Calculated properties

crystal  system  theory  remark  initial-state Ga 1s binding-energy shift (relative to its element's mean in the defect-free film) [eV]  initial-state Ga 1s binding-energy shift (relative to the same atom without the defect) [eV]
a-InGaZnO (In:Ga:Zn = 1:4:1)  Ga atom (bonded to 4 O; 3.69 Å from the defect) at an O vacancy (charge +2; the missing O was bonded to 3 Ga; nearest metals Ga at 1.8 Å, Ga at 2.1 Å, Ga at 2.3 Å, In at 2.8 Å and Ga at 3.3 Å)  r2SCAN meta-GGA  not checked against measurements; a learned potential made the glass; includes a lasting rearrangement of the glass; without the cell's charged background, about 0.2 eV higher per unit of positive charge; with the core hole its sign may differ  0.03  0.16